First-principles data

| Crystal | Symmetry | Method | Remark | Formation energy [eV/atom] |
|---|---|---|---|---|
| Pb₄SSe₂Te | R3m | DFT-HSE06 | - | -0.6 |
| Sn₂InSbTe₅ | Cmc2₁ | vdW-DF-C09 | doubtful: it includes the strain energy of another functional's geometry | -0.2 |